Computed values

Q: What does LAK + Boltzmann transport with a constant mean free path give for orthorhombic Zr₃Ga₅ in No. 63 (r2SCAN structure, axes b < a < c) (remark: the same calculation in r2SCAN missed its lab check)?
A: The apparent carrier concentration from the magnitude of the mean Hall coefficient at 295 K is 0.998 ×10²² cm⁻³ and the Hall mobility per nanometre of carrier mean free path (T = 295 K) is 2.73 cm2/V·s.

Task: estimate the HISS result for an O vacancy in amorphous In-Ga oxide (In:Ga = 1:2) (180-atom sample no. 2, Fermi level at the conduction band minimum, against ½O2) (remark: a learned potential made the glass; not checked against measurements; corrected for the glass's own relaxation).
Answer: min. E_f over sites (charge state +2) 3.46 eV

Task: estimate the HSE06 result for Mg on Hf's site in HfZrO4 in Pc (polar orthorhombic phase, Hf and Zr in alternate (001) planes, charge -1, spin 1/2, about C1 symmetry, nucleus: O with 1 Hf at 2.06 Å and 2 Zr at 2.06 to 2.16 Å, 2.83 Å from the atom with the most spin).
Answer: isotropic ¹⁷O hyperfine constant A_iso -3.90 MHz, oxygen-17 anisotropic hyperfine constant b, defined by A∥ = a + 2b -3.14 MHz, oxygen-17 quadrupole coupling constant (QCC) -1.09 MHz, quadrupole asymmetry parameter 0.71, ∫(ρ↑ − ρ↓) dV over the atom's Voronoi cell 0.016 electrons and spin-up minus spin-down s occupation in the atom's PAW sphere 0.001 electrons

Q: What does RPBE//rev-vdW-DF2 give for the reaction CH3CHO* → CH3CO* + H* on Ir(211) (remark: not checked against measurements)?
A: The energy of reaction with all species adsorbed separately is -0.88 eV.